Computed values

* calcite CaCO3, +1.5% biaxial strain in the (10-10) plane: PET-MAD-S 1.6 (machine-learned potential) strain energy per atom 2.193 meV/atom, average in-plane normal stress (+ tensile, − compressive) 1.842 GPa
* TiRu5Al4 (P4/mmm, #123): HSE electronic DOS in a window of about ±0.2 eV centered on the Fermi energy 0.541 states/eV per atom
* RbCa2Cl5 (Immm, #71), at 4.5 GPa: r²SCAN+D3(BJ) wavenumber of the lowest-lying optical phonon at the Brillouin zone centre (negative if imaginary) 81.40 1/cm, mean high-frequency relative permittivity 2.983, n∞ (orientational average) 1.727
* MgGa2SnN4 (Pmm2, #25): GGA-PBEsol V/N 12.7 Å^3/atom
* Li3Tl (Fm-3m, #225): HSE calculated band gap 0.00 eV
* ordered K0.5Na0.5CdBi (P4mm, #99): PET-OMat-S (machine-learned potential) V/N 33.8 Å^3/atom
* Cd3Zn3S2Te4 (Cm, #8), +0.5% biaxial strain in the (001) plane: PET-OMAD-S (machine-learned potential) strain energy per atom 0.414 meV/atom, average in-plane normal stress (+ tensile, − compressive) 0.455 GPa
* ordered Ca2SnTe1.5Se1.5 (C2/m, #12): LDA (remark: doubtful: it includes the strain energy of another functional's geometry) Ca2SnTe3–Ca2SnSe3 mixing energy (P-3m1 endmembers as reference) 25.64 meV/atom
* InAl5N6 (R3, #146): r²SCAN (remark: without LO-TO splitting) ω_max(Γ) 760 1/cm
* ordered Ba0.5Ca0.5S (R-3m, #166): vdW-DF-cx calculated Eg (direct) 2.497 eV
* GaInAsSb (P3m1), +1.5% biaxial strain in the (11-20) plane: r²SCAN (remark: without LO-TO splitting) ω_max(Γ) 246 1/cm
* AuGaSTe (Cc): HSE incompressibility 22 GPa
* RuGaGe (F-43m, #216): SevenNet-l3i5 (machine-learned potential) (remark: without LO-TO splitting) ω_max(Γ) 207 1/cm
* Y2ZnAl3 (P3m1, #156): HSEsol+SOC calculated band gap 0.00 eV
* AgBiSF2 (Cmcm): r²SCAN density ρ 6.557 g/cm3, nearest-neighbor distance averaged over all atoms 2.352 Å, a-axis length 3.831 Å, c-axis lattice parameter 7.288 Å, average distance from the F site to its 10 nearest neighbors 2.851 Å
* SrAl4S7 (C2/c), -2% uniaxial strain along [010]: HSE calculated Eg (direct) 3.893 eV
* LaSb2O4I (P4/mmm, #123): r²SCAN+D3(BJ)-ATM E_f -2.06 eV per atom
* Ba2Mg2P2O (I4/mmm, #139): SCAN (remark: doubtful: it includes the strain energy of another functional's geometry) E_f -1.61 eV per atom
* Ga4SnBi2Se (I-42m, #121): SevenNet-l3i5+D3(BJ) (machine-learned potential) elastic constant C44 4.73 GPa, Poisson's ratio (Hill) 0.428, speed of sound (longitudinal, polycrystalline) 2.870 km s⁻¹, transverse acoustic velocity vT in polycrystalline form 1.019 km s⁻¹, Debye temperature ΘD from the average sound velocity 111.4 K
* KGeSb (P3m1, #156): BEEF-vdW wavenumber of the lowest-lying optical phonon at the Brillouin zone centre (negative if imaginary) 77.95 1/cm
* ordered Ga0.2Al0.8As (Imm2, #44): GGA-PBEsol incompressibility 72 GPa
* ordered Sc0.5In0.25Al0.25N (C2/m, #12), -0.8% uniaxial strain along [100]: BEEF-vdW strain energy per atom 0.808 meV/atom, uniaxial stress (+ tensile, − compressive) -2.736 GPa
* NaAlVO4 (I-4): HSE E_f -2.60 eV per atom
* Sc2Ru3Pt (R-3m, #166): SevenNet-0 (machine-learned potential) V/N 16.9 Å^3/atom